{"formula": "rhombohedral LaAlO3", "sg": "R-3c", "case": "B on La's site", "xc": "r2SCAN with HSE06 band edges", "lower limit of the stable charge states [e]": -2}
{"formula": "CdMg3Te4", "sg": "P-43m", "case": "Te-site B, ordered phase of the alloy", "xc": "DFT-HSE06", "remark": "a further charge may be stable", "lower limit of the stable charge states [e]": -2}
{"formula": "rhombohedral TiBaO3", "case": "Ti-site Fe", "xc": "DD-RSH-CAM", "remark": "a further charge may be stable; this method missed its lab check", "lower limit of the stable charge states [e]": -2}
{"formula": "Al7BN8", "sg": "Cm", "case": "W on B's site, an ordered alloy", "xc": "DFT-HSE06", "remark": "a charge may not be stable; the carriers may be the host's own", "lower limit of the stable charge states [e]": -3}